compound; symmetry; system; functional; remark; result
H/Si(001)-(2×1) (fully covered apart from the reacting sites); -; band of the rock of SiH3 bonded to Ge (2 modes per cell) at the reacting site after the step SiH3CH3(g) → SiH3* + CH3* (at the two atoms of one dimer (bare Si and bare Ge)), simulation cell of 2.4 nm²; DFT-PBEsol; "not checked against measurements; the product may have lower forms; rough, from few k-points"; infrared intensity (per cell, summed over both in-plane directions) 25 km/mol
isolated Mn adatom on monolayer MoS2 under 3% biaxial tensile strain; -; -; HSE06//r2SCAN+rVV10; "the same calculation in r2SCAN+rVV10 missed its lab check on barriers; the program warned about an electronic state; may depend on the cell and k-mesh; assumes that the spin changes freely along the path; functionals disagree on its spin"; hopping diffusion barrier in the easiest direction 0.210 eV
clean Ir(111) single-crystal surface; -; ordered monolayer of the carboxylic acid C5H10O2 (R-COOH → RCOO* + ½ H2, R = butyl), Γ = 4.49 molecules nm⁻², 2/cell; rev-vdW-DF2; "not checked against measurements; a thicker slab probably binds a little more strongly"; "reaction energy per molecule (from the uncoated surface and the gas, negative if favourable) -1.04 eV; reaction energy per area (from the uncoated surface and the gas, negative if favourable) -4.7 eV/nm²"
amorphous indium-zinc oxide (2:1 In:Zn); -; "O atom (bonded to 2 In; to 2 In and 1 Zn without the defect; 1.55 Å from the defect) at an O vacancy holding two H (charge +2; as one H on metal and a hydroxyl; the missing O was bonded to 2 In and 2 Zn; nearest metals Zn at 2.2 Å, In at 2.2 Å, Zn at 2.3 Å, In at 2.6 Å and In at 2.9 Å)"; DFT-r2SCAN; "such values missed their lab check; a learned potential made the glass; includes a lasting rearrangement of the glass"; "quadrupole coupling C_Q of ¹⁷O 4.47 MHz; field-gradient asymmetry η 0.26"
amorphous Ga-Zn oxide (Ga:Zn = 1:1); -; "H atom (of a hydroxyl; nearest O at 0.966 and 2.50 Å; its O has Ga at 1.87 Å (which has 4 O), Zn at 2.00 Å (4 O)) at interstitial H (charge +1; as a hydroxyl; nearest metals Ga at 2.4 Å, Zn at 2.6 Å, Ga at 3.2 Å, Zn at 3.4 Å and Zn at 3.6 Å)"; HSE06 on r2SCAN geometries; "such values missed their lab check, which had only other elements; a learned potential made the glass; includes a lasting rearrangement of the glass"; "quadrupole coupling C_Q of ²H 0.302 MHz; field-gradient asymmetry η 0.06"
wurtzite ZnO doped with Zr (2.08% of cation sites), charge-compensated by cation vacancies (2.08% of cation sites); -; σ = 0, monodomain, single SQS configuration, Zn46ZrO48; DFT-r2SCAN; not checked against measurements; "piezoelectric constant e33 1.38 C/m²; piezoelectric constant e31 -0.59 C/m²; piezoelectric constant e15 -0.46 C/m²; piezoelectric constant e31,f of a clamped film -1.32 C/m²"
the reaction Hf(HN(CH3)2)(N(CH3)2)Cp(NH)* → Hf(N(CH3)2)Cp(NH)* + HN(CH3)2* on Hf/N-terminated HfN(100); -; -; harmonic transition-state theory on optB88-vdW//rev-vdW-DF2; the same calculation in rev-vdW-DF2 missed its lab check on barriers; "log10 of the forward rate constant in s⁻¹ (200 °C) 12.2; log10 of the forward rate constant in s⁻¹ (300 °C) 12.4; log10 of the forward rate constant in s⁻¹ (400 °C) 12.5; log10 of the backward rate constant in s⁻¹ (300 °C, per site at unit coverages) 1.0"
hydroxylated α-Al2O3(0001) (15.3 bridging OH/nm²); -; band of the O-H stretch of OH bonded to two Al (one mode per cell) at the reacting site after the step O-H* + O-Hf(OH)3* → (O)2Hf(OH)2* + H2O (earlier: HfCl4 binds at O-H and loses Cl as HCl, then H2O replaces the grafted group's Cl with OH, releasing HCl (three times)), simulation cell of 1.4 nm²; r2SCAN+rVV10; "such values missed their lab check in r2SCAN+rVV10; the product may have lower forms"; "harmonic wavenumber 3796 cm-1; anharmonic wavenumber (Morse estimate) 3609 cm-1; harmonic wavenumber with D in place of H 2762 cm-1"
wurtzite AlN; P63mc; Sc on Al's site next to Zr on Al's site, charge 0, spin 1/2, about C1 symmetry, nucleus: Al with 4 N at 1.86 to 1.91 Å, 3.08 Å from the atom with the most spin; r2SCAN on HSE06 geometries; -; "quadrupole coupling eQVzz/h of ²⁷Al 3.36 MHz; net spin on the atom (in its Voronoi cell) 0.071 electrons"
1T-HfS2 monolayer, free-standing, with adjacent upper-face and lower-face S vacancies at minimum separation and one Ca atom; -; -; HSE06+rVV10 on r2SCAN+rVV10 geometries; the same calculation in r2SCAN+rVV10 missed its lab check; "binding energy (at its deepest site, against the free atom, positive if bound) 3.11 eV; energy relative to the free atom (at the transition state for passing through) -0.87 eV; energy relative to an adatom on the pristine sheet (at its deepest site) 0.13 eV; energy relative to an adatom on the pristine sheet (at the transition state for passing through) 2.37 eV"
hexagonal VN; No. 187; vacancy-mediated bismuth diffusion, substitutional on the V site, paired with a V vacancy, chemical potentials limited by the elemental phases or spontaneous vacancy formation, competing compounds neglected; PBEsol on r2SCAN geometries; "the same calculation in r2SCAN missed its lab check; a structure wasn't relaxed in its final electronic state; diffusion in real samples may be far faster"; "activation energy of diffusion with equilibrium vacancies (V-rich) 6.86 eV; activation energy of diffusion with equilibrium vacancies (N-rich) 4.10 eV"
clean Al(111) single-crystal surface; -; ordered monolayer of the carboxylic acid C3H6O2 (R-COOH → RCOO* + ½ H2, R = ethyl), Γ = 3.63 molecules nm⁻², 1/cell; rev-vdW-DF2; this kind of calculation missed its lab check; monolayer thickness (from the uncoated surface's top atom to the molecules', not counting H) 4.8 Å
Pca2₁ ZrO2 with 6.25% La on cation sites, compensated by vacancies on 1.56% of O sites; -; Zr30La2O63 SQS supercell, one configuration, matched to the polar phase's (111) plane at 0% biaxial strain, own lowest-energy orientation; r2SCAN+rVV10; -; "effective coordination number of La 6.6; mean bond length of La 2.396 Å; effective coordination number of Zr 6.6; mean bond length of Zr 2.144 Å; effective coordination number of O 3.3; mean bond length of O 2.149 Å"
the aqueous cleavage of the Ge-O bond of Ge(OH)3-OSiH3 (a cluster model of SiGe's oxide) by OH⁻; -; 4 further explicit waters, etchant at 1 mol/L, associative path; ωB97M-V/SMD//B3LYP-D4; this method missed its lab check; "electronic energy of the reactant complex relative to the separated reactants -91.3 kJ/mol; electronic energy of the first transition state relative to the separated reactants (Ge-O forms) -60.4 kJ/mol; electronic energy of the first intermediate relative to the separated reactants (adduct) -63.1 kJ/mol; electronic energy of the second transition state relative to the separated reactants (H transfer) -64.0 kJ/mol; electronic energy of the second intermediate relative to the separated reactants (adduct) -114.8 kJ/mol; electronic energy of the third transition state relative to the separated reactants (Ge-O breaks) -79.5 kJ/mol"
amorphous gallium zinc oxide (1:5 Ga:Zn) with one O replaced by Cl; -; original O-site coordination: 1 Ga + 3 Zn at 1.82, 1.94, 2.07 and 2.11 Å, respectively; HISS; "a learned potential made the glass; not checked against measurements; one site in one model"; Fermi level, counted upwards from the conduction band minimum, at which the ion takes two electrons and parts into a neutral O vacancy and a distant ion (charge +1) -0.61 eV
Zn_Al near the a-Al2O3/a-InGaZn4O7 interface; -; 1.9 Å deep in the a-Al2O3 layer measured from interface 2, bonded to 5 O; HISS; "one site in one model; involves a charge at which the stack's own anions bond to each other; not converged with the cell's size; the same calculation in HSE06 missed its lab check"; effective correlation energy U (charge 0) -1.15 eV
dissociation of adsorbed CH2C(CH)N into adsorbed CH2CN and CH on Al/Cu-terminated η2-CuAl(001) (axis setting b < c < a); -; -; rev-vdW-DF2; "this method missed its lab check; the surface itself rearranges"; activation barrier from the adsorbed reactant 1.42 eV
SiHSiH adsorbate on Rh(100); -; -; RPBE//rev-vdW-DF2; "the same calculation in rev-vdW-DF2 missed its lab check; an adsorbate has partly split"; formation energy (against SiH4(g) and H2(g)) -4.19 eV
Si–N bond cleavage by aqueous OH⁻ in the silicon nitride cluster model SiF3-NHSiH3; -; no further explicit waters, etchant at 1 mol/L, associative path; DLPNO-CCSD(T)/CBS//B3LYP-D4 plus ωB97M-V/SMD solvation; "this method missed its lab check; with so few waters the barrier may be far off; ωB97M-V's Si-N barriers are far below those from measured etch rates"; "Gibbs energy barrier at 25 °C (largest rise from the reactants or any minimum reached first) 119.2 kJ/mol; log10 of the Eyring rate per bond in s⁻¹ (25 °C, 1 mol/L of etchant) -8.1"
m-ZrO2; -; (Hf_Zr + C_O) complex, charge -1, spin 1/2, on the O site with 4 Zr at a mean 2.21 Å, about C1 symmetry, nucleus: Zr with 6 O at 2.06 to 2.33 Å and 1 C at 2.19 Å, 2.19 Å from the atom with the most spin; r2SCAN on HSE06 geometries; "this charge is never the stable one; the isotropic part is numerically unsure by about 3 MHz; the isotropic part lacks core polarization; in a test radical the isotropic part was over 25% off the all-electron value"; isotropic ⁹¹Zr hyperfine coupling a -30.8 MHz
uncovered (110) face of molybdenum; -; band of the antisymmetric deformation of CH3 bonded to three Mo (2 modes per cell) at the reacting site before the step Me* + H* → CH4 (earlier: CH4 dissociates at a bond to H), simulation cell of 1.1 nm²; DFT-PBEsol; not checked against measurements; infrared intensity (per cell, field normal to the surface) 17 km/mol
short-circuited Mo(110)/Pca2_1-Hf0.5Zr0.5O2(001)/Mo(110) heterostructure; -; 8 cation monolayers, chemically ordered alloy, epitaxially strained bcc Mo, ideal abrupt monodomain, nonpolar reference cubic fluorite, Al substituted for the electrode metal in the plane next to the film at the top interface; PBEsol with a finer k-mesh on r2SCAN+rVV10 geometries; "not checked against measurements; an electrode reconstructed"; energy difference between the polarities (polarized up minus down) 0.39 J/m²
intermediate in the gas-phase exchange of ligands between PtHCl(CO)2 and SiH4 to give PtH2(CO)2 and SiH3Cl; -; singlet state, reacting bonds present: old Pt–Cl and new Pt–H only; r2SCAN-D4//ωB97X-D3(BJ); not checked against measurements; enthalpy at 298 K relative to the separated reactants -1.0 kJ/mol
penetration of atomic fluorine into the scandium-terminated (010) surface of ScSi; -; axes c < a < b, 1.7 F atoms/nm², from its most stable site up to 2.15 Å deep to that 2.15 to 4.3 Å deep; rev-vdW-DF2; "not checked against measurements; run without spin, though it may be magnetic; metastable, as a structure with a displaced host atom lies lower; not the effective barrier, as the route passes a lower minimum that would trap the atom"; energy of the saddle point relative to the starting site (without zero-point energy) 0.03 eV
hexagonal InN; No. 186; wurtzite, uniaxial tension along [2-1-10], all other stress components relaxed; DFT-PBEsol; -; "true tensile stress (at 1% tensile strain) 1.50 GPa; true tensile stress (at 2.5% tensile strain) 3.68 GPa; true tensile stress (at 5% tensile strain) 7.08 GPa; true tensile stress (at 7.5% tensile strain) 10.2 GPa; true tensile stress (at 10% tensile strain) 13.0 GPa; true tensile stress (at 12.5% tensile strain) 15.5 GPa"
Si–N bond cleavage by aqueous OH⁻ in the silicon nitride cluster model SiF3-NHSiF3; -; 3 extra explicit H2O, [etchant] = 1 M, associative pathway; ωB97M-V/C-PCM//B3LYP-D4; "this method missed its lab check; in ωB97M-V/SMD it lies below a neighboring minimum, so is no barrier from that side"; Gibbs energy of the second transition state relative to the separated reactants (Si-O forms, 25 °C) -73.1 kJ/mol
cubic OsSi; No. 221; -; PBEsol + non-self-consistent spin-orbit coupling on rescaled r2SCAN geometries; not checked against measurements; bulk ballistic conductance per area at 300 K (along [011]) 0.342 ×10¹⁵ S/m²
reaction Cu(hfac)(vtms)* → Cu(hfac)* + vtms* on Al-terminated θ-CuAl2(001) precovered with 1.6 CH3CH(CH2)CH3 per nm²; -; 1.83 nm² cell, hfac: hexafluoroacetylacetonate, vtms: vinyltrimethylsilane, SiC5H12; rev-vdW-DF2; "this method missed its lab check on clean surfaces' barriers; the layer has a lower arrangement that the search missed; the barrier may be too high, as the path starts above the reactants' lowest state; the saddle has no imaginary mode on a rigid slab; the layer rearranges into a lower form than its reference; the clean surface's value is doubtful"; energy of the transition state less that on the clean surface, both relative to the gas -0.28 eV
ring opening of adsorbed cyclo[C(CH3)(NCH3)N(CH3)SiH] to SiHC(CH3)(NCH3)2* on Co(0001); -; -; harmonic transition-state theory on RPBE//rev-vdW-DF2; "the barrier may be far too high, as the path may not begin at the reactant's lowest pose; only an estimate, as no saddle converged"; "log10 of the forward rate constant in s⁻¹ (200 °C) -12.4; log10 of the forward rate constant in s⁻¹ (300 °C) -7.9; log10 of the forward rate constant in s⁻¹ (400 °C) -4.7; log10 of the backward rate constant in s⁻¹ (300 °C) 1.9"
the reaction RhCl(CO)* → RhCl* + CO* on Si-terminated MnP-type RhSi(011) (axes b < a < c) precovered with 15.2 Si per nm²; -; 1.58 nm² cell; RPBE//rev-vdW-DF2; "an adsorbed state may be short-lived; the barrier may be too high, as the path starts above the reactants' lowest state"; activation barrier from the adsorbed reactant 1.22 eV
bare (001) surface of C54-TiSi2; -; "Cl atom (bonded to Mo, and to Ti of the surface; one of 4 alike) of intact adsorbed MoCl5, adsorbed at a surface density of 0.64 × 10¹⁴ per cm²"; r2SCAN+rVV10; "the thin slab distorts; the surface is metastable, as it has a lower form; at best metastable, as a reacted form is lower"; "bond length Cl-Mo 2.66 Å; bond length Cl-Ti (to the surface) 2.59 Å; height above the adsorbate-free surface's top heavy atom 2.3 Å"
a single Ti adatom on monolayer MoTe2; -; -; r2SCAN+rVV10; -; "distance to the nearest Te atom (at its lowest site) 2.71 Å; height above the clean surface's outermost atom (at its lowest site) 1.68 Å; Bader charge (at its lowest site) 0.88 e; magnitude of its Hirshfeld spin moment (at its lowest site) 2.39 μB"